Calculated properties

| Crystal | System | Method | Remark | Reaction enthalpy ΔHr (298 K) [kJ mol⁻¹] |
|---|---|---|---|---|
| the gas-phase reaction Si(CH3)3(N(CH3)2) + Si(OH)3(Si(OH)3) → Si(CH3)3(Si(OH)3) + Si(OH)3(N(CH3)2) | second reactant: a molecular model of an oxygen vacancy, which is an Si-Si bond; surface modeled: silica | CCSD(T)//ωB97X-D3(BJ) | not checked against measurements | -18.5 |